Ir₃Ni(110) surface in #123, 5.7 Å film | vdW-DF-cx | density of states N(E) averaged over approximately EF ± 0.2 eV 1.346 states/eV per atom
Ta2BSe2 in R-3m | rev-vdW-DF2 | density of states N(E) averaged over approximately EF ± 0.2 eV 0.338 states/eV per atom
TiTaMn in #107 | BEEF-vdW | density of states N(E) averaged over approximately EF ± 0.2 eV 0.954 states/eV per atom | ⟨vF⟩ 3.181 10⁵ m/s
YHfNi(101) surface in #129, 14.6 Å film | HSE12 | density of states N(E) averaged over approximately EF ± 0.2 eV 0.638 states/eV per atom